Simulation summary

* reaction Pt(Cp)* + H* → Pt* + CpH* on Si-terminated PtSi(011) (axes b < a < c): harmonic transition-state theory on RPBE//rev-vdW-DF2 (remark: only an estimate, as no saddle converged) log10 of the forward rate constant in s⁻¹ (200 °C, per site at unit coverages) -0.1, log10 of the forward rate constant in s⁻¹ (300 °C, per site at unit coverages) 2.5, log10 of the forward rate constant in s⁻¹ (400 °C, per site at unit coverages) 4.3, log10 of the backward rate constant in s⁻¹ (300 °C, per site at unit coverages) 4.3
* CH3CH2CH2C* dissociation to CH3CH2CHC* + H* over Si-terminated TiSi(210) (lattice constants b < c < a): harmonic transition-state theory on optB88-vdW//rev-vdW-DF2 (remark: the same calculation in rev-vdW-DF2 missed its lab check on barriers) log10 of the forward rate constant in s⁻¹ (200 °C) 7.9, log10 of the forward rate constant in s⁻¹ (300 °C) 8.8, log10 of the forward rate constant in s⁻¹ (400 °C) 9.5, log10 of the backward rate constant in s⁻¹ (300 °C, per site at unit coverages) 9.8
* loss of one H atom from adsorbed CH3NH2 to the Mo(110) surface, leaving CH2NH2* and H*: harmonic transition-state theory on r²SCAN+rVV10//rev-vdW-DF2 (remark: the same calculation in rev-vdW-DF2 missed its lab check on barriers) log10 of the forward rate constant in s⁻¹ (200 °C) 6.0, log10 of the forward rate constant in s⁻¹ (300 °C) 7.1, log10 of the forward rate constant in s⁻¹ (400 °C) 7.8, log10 of the backward rate constant in s⁻¹ (300 °C, per site at unit coverages) 0.8, log10 of the reaction probability per collision from the gas (300 °C) 0.0
* dissociation of adsorbed SiBrCl3 into SiCl3* and Br* on Si-terminated Mo5Si3(110): harmonic transition-state theory on optB88-vdW//rev-vdW-DF2 (remark: the same calculation in rev-vdW-DF2 missed its lab check on barriers; DFT didn't follow the whole path) log10 of the forward rate constant in s⁻¹ (200 °C) 8.6, log10 of the forward rate constant in s⁻¹ (300 °C) 9.3, log10 of the forward rate constant in s⁻¹ (400 °C) 9.8, log10 of the backward rate constant in s⁻¹ (300 °C, per site at unit coverages) -5.4, log10 of the reaction probability per collision from the gas (300 °C) -2.7